Calculated properties

crystal  case  method  remark  lower bound on log10[r(Cl/Cu)/r(SiO$_{2}$)] at 150 °C  lower bound on log10[r(Cl/Cu)/r(SiO$_{2}$)] at 250 °C  lower bound on log10[r(Cl/Cu)/r(SiO$_{2}$)] at 350 °C  upper bound of log₁₀(r$_{A}$/r$_{B}$) with A = Cl-covered Cu and B = SiO$_{2}$ at 150 °C  upper bound of log₁₀(r$_{A}$/r$_{B}$) with A = Cl-covered Cu and B = SiO$_{2}$ at 250 °C  upper bound of log₁₀(r$_{A}$/r$_{B}$) with A = Cl-covered Cu and B = SiO$_{2}$ at 350 °C
Cu(100), with half a layer of Cl in fourfold hollows (c(2×2)) versus amorphous SiO2 with 4.1 OH per nm²  initial uptake of RuO4 with no inhibitor, under 10 Pa of precursor  transition-state theory on rev-vdW-DF2//r2SCAN+rVV10 (no better than guessing on published processes)  this method missed its lab check on sticking probabilities; first steps on ideal surfaces, not a film's selectivity; one patch of a glass that a learned potential made; the limits are for a further step that takes 1 s or no time; the slab has a lower form; this approach missed its lab check on selectivity; uptake on Cl-covered Cu is rough  -5.8  -6.4  -7.3  12.4  12.3  12.2